Calculations on a free-standing 1.17 nm thick (001) film of TaAs in I41md (8 atomic layers, unlike faces with the top one Ta-terminated, with 8.4 N atoms/nm² adsorbed in an ordered layer on the top face) with PBEsol on rescaled r2SCAN geometries (remark: not checked against measurements) yield a nitrogen adsorption energy ΔE_ads per adatom (referenced to ½ N2, negative if favorable, without zero-point correction) of -1.51 eV.
Calculations on a free-standing 0.65 nm thick (11-20) film of MoP in P-6m2 (4 atomic layers, with 5.6 N atoms/nm² adsorbed in an ordered layer on the top face) with RPBE on rescaled r2SCAN geometries (remark: not checked against measurements) yield a nitrogen adsorption energy ΔE_ads per adatom (referenced to ½ N2, negative if favorable, without zero-point correction) of -0.11 eV.